revTPSS run on Nb2ZrGeO8 in No. 121 (remark: doubtful: it includes the strain energy of another functional's geometry) finished: E_f = -2.38 eV atom⁻¹
PBEsol run on Al6As5Sb in No. 6 finished: E_f = -0.36 eV atom⁻¹
OFR2 run on K2NiF4-type Sr2FeO4, up-up-down-down antiferromagnetic order (remark: doubtful) finished: energy referenced to the calculation started from parallel spins = 75.11 meV per Fe atom
SevenNet-l3i5 (machine-learned potential) run on V2Fe in P-3m1 finished: elastic stiffness c44 = 48.26 GPa, Poisson's ratio (Hill) = 0.328, speed of sound (longitudinal, polycrystalline) = 5.532 km s⁻¹, transverse sound velocity vt of the polycrystalline aggregate = 2.799 km s⁻¹, Debye temperature derived from elastic moduli = 404.5 K
BEEF-vdW run on Pd5AuBi4 in No. 71 finished: computed band-gap energy = 0.00 eV
r²SCAN run on SrMg2Hg2 in No. 139, biaxially strained by +1.6% in the (100) plane finished: computed band-gap energy = 0.00 eV
BLYP run on BaIr in No. 166 finished: DOS near EF (about ±0.2 eV) = 1.429 states/eV per atom, mean Fermi velocity ⟨vF⟩ = 2.606 10⁵ m/s
PBEsol run on LiAgPb2S3 in No. 8 finished: ⟨dNN⟩ (Ag site, 4-fold coordination) = 2.540 angstrom
PET-MAD-S 1.6 (machine-learned potential) run on WTe3Se8 in No. 166 (remark: doubtful: it includes the strain energy of another functional's geometry) finished: E_f = -0.05 eV atom⁻¹
MACE-MPA-0 (machine-learned potential) run on Zr6OsNi in No. 139 finished: E_f = -0.22 eV atom⁻¹
r2SCAN+rVV10 run on ordered Mg1.5Cd0.5SnO3 in No. 99 finished: cell length a = 3.922 angstrom, c lattice constant = 12.52 angstrom, mass density = 4.473 g/cm3, mean NN distance = 2.061 angstrom
SCAN run on PtPd3P in No. 12 finished: DOS near EF (about ±0.2 eV) = 0.415 states/eV per atom